DFT results

- hydroxyl-covered monoclinic ZrO2(-111) with a bridging OH density of 4.5 × 10¹⁴ cm⁻², Zr atom (in C5H6OZr; bonded to O and 5 C, and to 3 O of the surface) of the adsorbed product of the step (O)2Zr(C5H5)(NMe2)* + H2O → (O)2Zr(C5H5)(OH)* + HNMe2 (earlier: ZrCp(NMe2)3 binds at O-H and loses NMe2 as HNMe2, then the grafted group loses NMe2 as HNMe2 to another O-H), coverage 0.75 per nm²: HSE06 ΔSCF on r2SCAN+rVV10 geometries (remark: not checked against measurements; the product may have lower forms; less sure for a transition metal in a compound) core-level Zr 3d5/2 binding-energy shift (relative to Zr bonded to 3 N and 5 C in gaseous ZrCp(NMe2)3) 0.41 eV